[PBE] orthorhombic PbGe3SSeTe2 [Pmm2] (remark: doubtful: the cell and its end members may not have kept one structure): enthalpy of mixing ΔH_mix from the Pmm2 end members Pb4SSeTe2 and Ge4SSeTe2 = 3.119 meV per atom